r2SCAN run on Rh-doped Cu Σ5 (310)[001] symmetric tilt grain boundary (fcc), substituting for Cu 1.1 Å from the boundary plane, one solute atom per 0.81 nm² (remark: this method missed its lab check) finished: segregation energy relative to a substitutional site in bulk Cu (negative = favorable segregation) = 0.27 eV